{"compound": "tetragonal SnZr₂H₄", "space_group": "I4/mcm", "method": "r2SCAN meta-GGA", "cell volume per atom [Å³ per atom]": 11.0}